1. ordered Hg₀.₅Zn₀.₅S₀.₅Se₀.₅(11-20) [R3m], 6.1 Å thin film: DFT-PBE conduction band minimum below the vacuum level 4.32 eV